Q: What does r²SCAN give for an O atom (bonded to 3 In; to 2 In and 1 Zn without the defect; 2.19 Å from the defect) at an O vacancy holding two H (charge +2; as one H on metal and a hydroxyl; the missing O was bonded to 3 In; nearest metals In at 2.0 Å, In at 2.1 Å, In at 2.3 Å, Zn at 3.1 Å and In at 3.2 Å) in amorphous InGaZnO4 (remark: such values missed their lab check; a learned potential made the glass)?
A: The electric quadrupole coupling constant C_Q of the O-17 nucleus is 5.50 MHz and the ηQ is 0.41.